crystal & space group & theory & mean Al–neighbor distance (7 nearest neighbors) [Å] & mean Ga–neighbor distance (7 nearest neighbors) [Å] \\
\hline
LaPt4CuAlGa & P2/m & r2SCAN meta-GGA & 2.590 & 2.619 \\